Calculated properties

Compound; Case; Functional; Remark; Result
non-crystalline HfO2 layer over a non-crystalline In2O3 underlayer; "O atom (bonded to 3 In at 2.06 to 2.13 Å; 3.1 Å from the defect's centre; 2.8 Å into the amorphous In2O3 from the interface) at an O vacancy with added NH (charge 0; 1.0 Å into the amorphous In2O3 from the interface) in a stack"; r2SCAN ΔSCF on HSE06 geometries; "atoms' shifts narrowly missed their lab check; one small model of the interface"; defect-induced shift in the O 1s binding energy of the same atom 0.04 eV
the aqueous equilibrium [LaCl(H2O)7]²⁺ + Cl⁻ ⇌ [LaCl2(H2O)7]⁺; -; ωB97M-V/SMD//B3LYP-D4 with 12 explicit outer waters; "this method missed its lab check; the method's mean absolute error on like measurements is 1.8 log units; a species may have a lower form; a species often fell apart among outer waters"; "common logarithm of the equilibrium binding constant at 25 °C -4.0; standard free energy of reaction (ΔG°_r, 25 °C) 22.7 kJ mol⁻¹"
amorphous SiO2 with 4.1×10¹⁴ OH/cm²; "reaction Mo(CO)6 → Mo(CO)5* + CO at a full inhibitor layer of butyltrihydroxysilane (bound by Si(nBu)(OH)3 + H* → SiC4H11O2* + H2O; 2.8 per nm²), 1.45 nm² cell"; ωB97M-V//r2SCAN+rVV10; "not checked against measurements; one patch of a glass that a learned potential made; the slab has a lower form"; "ΔE_r for forming the adsorbed products from the non-interacting reactants 0.89 eV; reaction energy between isolated reactants and isolated products 1.26 eV"
dissociative attachment process e + RhH(PF3)4 → H + Rh(PF3)4⁻ in the gas phase; -; r2SCAN-D4//ωB97X-D3(BJ); not checked against measurements; 0 K thermochemical limit for the reaction -0.68 eV
amorphous InGaZnO4 of low density (4.75 g/cm³); "O atom (bonded to 1 In and 3 Zn; 3.09 Å from the defect) at an O vacancy (charge 0; the missing O was bonded to 1 Ga and 2 Zn; nearest metals Ga at 1.5 Å, Zn at 1.7 Å, Zn at 2.8 Å, In at 3.1 Å and Ga at 3.6 Å)"; r²SCAN; "not checked against measurements; a learned potential made the glass; with the core hole its sign may differ"; "ΔE_B(O 1s, initial state) with respect to the pristine-film O average 0.01 eV; O 1s binding energy shift in the initial-state approximation, relative to the same atom without the defect -0.03 eV"
bare Ru(0001); "C atom (bonded to 3 H and Si; one of 6 alike) of intact adsorbed SiMe3(NHSiMe3), coverage 0.99 per nm²"; PBEsol ΔSCF on r2SCAN+rVV10 geometries; "not checked against measurements; at best metastable, as a reacted form is lower; the hole is probably overscreened in this small cell; a charge-transfer final state, so the main line may lie higher"; core-level C 1s binding-energy shift (relative to C bonded to 3 H and Si in gaseous SiMe3(NHSiMe3), after adding the adsorbate-free surface's work function) 0.14 eV
HF-promoted aqueous hydrolysis of the Si-Si bond of SiH2(SiH3)-SiH3 (Si cluster model); 3 further explicit waters, etchant at 1 mol/L, direct path with no adduct; DLPNO-CCSD(T)/CBS//B3LYP-D4 plus ωB97M-V/SMD solvation; this method missed its lab check; "Gibbs free energy of the reactant complex relative to the separated reactants at 25 °C 32.8 kJ mol⁻¹; free-energy barrier from the separated reactants for Si–O bond formation and Si–Si bond cleavage with 4 hydrogen transfers at 25 °C 155.4 kJ mol⁻¹; relative Gibbs energy of the post-reaction complex (25 °C, separated reactants as zero) -29.6 kJ mol⁻¹"
amorphous In-Ga-Zn oxide (In:Ga:Zn = 5:1:3); "Zn atom (neighbours O at 1.89, 1.90 and 1.91 Å; nearest metal In at 3.15 Å; 2.27 Å from the defect) at an O vacancy (charge +1; the missing O was bonded to 2 In, 1 Ga and 1 Zn; nearest metals In at 2.1 Å, Zn at 2.3 Å, In at 2.6 Å, In at 3.2 Å and Ga at 3.2 Å)"; HSE06 on r2SCAN geometries; "a learned potential made the glass; it may ionize in a larger cell; this form is never the stable one in HSE06"; "site-projected s spin magnetisation (PAW sphere) 0.007 electrons; atomic p spin population (PAW sphere) 0.011 electrons; l = 2 spin population in the atom's PAW augmentation sphere 0.009 electrons"